DFT results

r²SCAN gives an O atom (bonded to 2 In and 2 Zn; 3.58 Å from the defect) at an O vacancy (charge 0; the missing O was bonded to 1 In and 3 Zn; nearest metals In at 1.4 Å, Zn at 1.9 Å, Zn at 2.0 Å, Zn at 2.2 Å and Zn at 3.2 Å) in amorphous In-Ga-Zn oxide (In:Ga:Zn = 2:1:3) (remark: such values missed their lab check; a learned potential made the glass) a C_Q(¹⁷O) of -2.87 MHz and an asymmetry parameter of the nuclear quadrupole interaction of 0.09.